Calculated properties

As measured, bulk GeO2 (amorphous) has an optical gap of 5.63 eV. According to hybrid DFT (HSE06), the (100) surface plane of GeO2 in Pnma (4.8 Å film) has a calculated Eg of 4.5 eV.
According to DFT (r2SCAN), the (100) surface of PdAu2Zn6 in C2/m (16.7 Å film) has an average nearest-neighbor distance ⟨dNN⟩ of 2.630 Å, a z_max − z_min of the slab's atomic positions of 15.32 Å and a shortest interatomic distance of 2.578 Å.
According to r2SCAN+rVV10, the (010) surface plane of Zr2CoSi in Pmc21 (5.3 Å film) has a near-Fermi-level density of states (DOS, window half-width ≈ 0.2 eV) of 0.870 states/eV per atom.
At the HSEsol level, wolframite InTaO4 in P2/c shows a calculated Eg of 5.2 eV.
At the DFT (r2SCAN) level, Nb4GeC2Sb in P-6m2 shows a cell parameter a of 3.321 Å, a lattice parameter c of 12.70 Å, a density of 8.080 g/cm3, an average nearest-neighbor distance ⟨dNN⟩ of 2.367 Å and a shortest interatomic distance of 2.213 Å.
At the vdW-DF2 level, the (001) surface plane of NaAsS2 in C2/c (11.0 Å film) (remark: doubtful: it includes the strain energy of another functional's geometry) shows a surface energy γ of 0.2 J/m².
At the rev-vdW-DF2 level, a neutral Pt antisite on the Ge site in Zr6PtGe2 in P31m (27-atom cell, from the pure elements) (remark: doubtful: it includes the strain energy of another functional's geometry) shows a formation energy E_f of 0.5 eV.
According to hybrid DFT (HSE06), the (001) surface of Ni3Bi2Te2 in C2/m (11.5 Å film) (remark: doubtful: it includes the strain energy of another functional's geometry) has a surface energy γ of 0.4 J/m².
According to BEEF-vdW, the (110) surface plane of L21 ScNi2Ga (4.2 Å film) has a near-Fermi-level density of states (DOS, window half-width ≈ 0.2 eV) of 0.657 states/eV per atom.
At the DFT (r2SCAN) level, a Co-for-W substitution in SrWO4 in C2/c (1 in 4) shows a total spin magnetic moment of the cell of 3 μ_B and a largest atomic spin magnetic moment of 1.660 μ_B.
At the DFT (r2SCAN) level, the (100) surface plane of Hg5SeTe4 in I-4 (10.2 Å film) shows an electron affinity χ of 4.0 eV.
At the SCAN+rVV10 level, a Ge-for-N substitution in SiC2N4 in Pn-3m (1 in 16) shows a total spin magnetic moment of the cell of 1 μ_B and a largest atomic spin magnetic moment of 0.341 μ_B.
According to DFT (PBEsol), the (100) surface plane of HfMn2P2 in I4/mmm (7.6 Å film) has a work function of 4.5 eV.
According to MACE-MPA-0+D3(BJ) (machine-learned potential), a Pb-for-Ga substitution (site 1 of 2) in InGa2Al3Sb6 in Pm (1 in 8) has a substitutional energy of 0.9 eV.
At the optB88-vdW level, the (100) surface of ZrNbGa in P4/nmm (9.6 Å film) (remark: doubtful: it includes the strain energy of another functional's geometry) shows a surface energy γ of 2.2 J/m².
At the SCAN level, an Ag-for-Ti substitution in TiMoMn4 in F-43m (1 in 4) shows a near-Fermi-level density of states (DOS, window half-width ≈ 0.4 eV) of 1.222 states/eV per atom.
According to MACE-MPA-0+D3(BJ) (machine-learned potential), Ag2ZnSiO4 in I-4 has a lowest optical phonon frequency at Γ (imaginary shown as negative) of 35.01 cm-1.
According to hybrid DFT (HSE06), CdZn3S2Te2 in P3m1 has a calculated Eg of 1.3 eV.
According to MS-B86bl, Hf6MnAs2 in P-62m has a magnetic moment per atom of 0.2 Bohr magnetons per atom.
At the HSE12s level, the (100) surface plane of LaRhSn2 in Cmcm (11.3 Å film) shows a near-Fermi-level density of states (DOS, window half-width ≈ 0.2 eV) of 0.556 states/eV per atom.
At the PBEsol+SOC level, Zr2VCo2Cu in C2/m (remark: doubtful: it includes the strain energy of another functional's geometry) shows a Zr2VCo3–Zr2VCu3 mixing energy (R-3m endmembers as reference) of 20.34 meV atom⁻¹.
At the PET-OMat-S (machine-learned potential) level, Hf3Ru2NiGa2Al in Amm2 shows a Hill shear modulus of 56.42 GPa, an E_Hill of 150.4 GPa, a max. Γ phonon freq. (computed cell) of 295.3 cm-1, a νH of 0.333, a polycrystalline longitudinal sound velocity of 4.567 km s⁻¹ and a shear sound speed (polycrystalline) of 2.285 km s⁻¹.
At the DFT (PBEsol) level, La6GaSn2 in P-62m shows an enthalpy of formation of -0.6 eV per atom.
According to DFT (r2SCAN), Ba2Ge6Te7Se in Cm has an electron effective mass m* of 0.25 m_0.
At the AM05 level, BaAgAlGe2 in I-4m2 shows a near-Fermi-level density of states (DOS, window half-width ≈ 0.4 eV) of 0.363 states/eV per atom.
At the DFT (r2SCAN) level, Ni2BiSbO8 in Imm2 shows a near-Fermi-level density of states (DOS, window half-width ≈ 0.4 eV) of 0.110 states/eV per atom, a spin polarization near the Fermi level of 94.74 %, a largest atomic spin magnetic moment of 1.053 μ_B and a NiBiO4–NiSbO4 mixing energy (I41md endmembers as reference) of 6.347 meV atom⁻¹.
At the hybrid DFT (HSE06) level, Nb12InSb3 in Pmmm shows a near-Fermi-level density of states (DOS, window half-width ≈ 0.4 eV) of 0.761 states/eV per atom.
At the HSE06+D3(BJ) level, Hf2TaSe6 in R-3 (remark: doubtful: it includes the strain energy of another functional's geometry) shows an enthalpy of formation of -1.3 eV per atom.
At the MACE-MPA-0 (machine-learned potential) level, La3Zn8GaIn3 in P-1 (middle pair) shows a pair binding energy (negative = bound) of 0.000 eV.
At the HSE12s level, InSn3Te4 in P4/mmm shows a near-Fermi-level density of states (DOS, window half-width ≈ 0.4 eV) of 0.213 states/eV per atom.
At the DFT (r2SCAN) level, Co substituting for Ru (site 1 of 2) in 9R-BaRuO3 in R-3m (16.7% Co) (remark: doubtful) shows a near-Fermi-level density of states (DOS, window half-width ≈ 0.4 eV) of 0.323 states/eV per atom, a spin polarization near the Fermi level of 26.43 %, a total spin magnetic moment of the cell of 2.927 μ_B and a largest atomic spin magnetic moment of 1.430 μ_B.
According to DFT (r2SCAN), MgMnVP2O8F2 in P-1 has a cell parameter a of 5.119 Å, a cell length b of 5.392 Å and a lattice parameter c of 7.214 Å.